Calculated properties

Ag₂Au₅Al₂ (No. 12) by r2SCAN meta-GGA → states at the Fermi level 0.28 per eV per atom
La8Zn2Sn (C2/m) by r2SCAN meta-GGA → states at the Fermi level 0.94 per eV per atom